Computed values

compound; space group; system; method; remark; D(E) averaged from about 0.2 eV below to about 0.2 eV above EF [states/eV per atom]
RuFe; Cm, #8; under biaxial strain of +1% in the (001) plane, other dimensions fixed; PBE+rVV10L; doubtful; 1.495
GaSb₃As₄; R3m, #160; using the GaAl₃As₄ cell parameters; DFT-PBEsol; -; 0.368